First-principles data

At the r2SCAN meta-GGA level, Co on N's site in Mo2N in I41/amd (rich limits set by the pure elements or spontaneous vacancies, ignoring other compounds) (remark: not checked against measurements; the host's order may not be its lowest; the perfect host can distort, which makes this less sure) shows a dissolution energy of Co from bulk Co (Mo-rich) of 3.87 eV and a dissolution energy of Co from bulk Co (N-rich) of 3.91 eV.

According to HSE06 hybrid DFT, (B, Gd)-codoped w-AlN with B on 16.7% and Gd on 16.7% of cation sites (zero stress, one Al32B8Gd8N48 special quasirandom structure (SQS)) (remark: not checked against measurements) has an a lattice parameter of 3.233 Å and a c-axis lattice parameter of 4.884 Å.

According to DD-PBE0 on HSE06 geometries, Al replacing Si paired with interstitial H in 4H-silicon carbide (4H polytype, charge -1, spin 1/2, on the quasi-cubic site of Si, about Cs symmetry, nucleus: Si with 4 C at 1.85 to 1.90 Å, 3.89 Å from the atom with the most spin, mean of 2 alike) (remark: this charge is never the stable one) has a Voronoi atomic spin population ρ of 0.022 electrons.

At the r2SCAN meta-GGA level, w-Ga0.75Sc0.25N:Al with Al at 8.33% of cation sites (zero stress, one Ga32Sc12Al4N48 special quasirandom structure (SQS)) shows an a lattice parameter of 3.268 Å and a c-axis lattice parameter of 5.185 Å.